In4N3As [P3m1], -3.6% uniaxial strain along [0001] by HISS → average volume per atom 17.4 Å3/atom
La4Pt [P2/m] by GAM → average volume per atom 38.2 Å3/atom
Cd1 In3 Rh2 [Fmmm] by HSE06 → average volume per atom 21.0 Å3/atom
Ba2 O6 Sb1 Tl1 [I4/m] by SevenNet-0 (machine-learned potential) → average volume per atom 15.6 Å3/atom
Ca1 Sb1 Sn2 [P4/mmm] by LDA → average volume per atom 25.4 Å3/atom
In2Al3As5 [I-4m2] by r²SCAN → average volume per atom 25.0 Å3/atom
Hf2Ti2Ru [R-3m] by HSE06 → average volume per atom 18.1 Å3/atom
Ag1 Li1 Pd6 Pt4 [I4/mmm] by PBEsol → average volume per atom 14.7 Å3/atom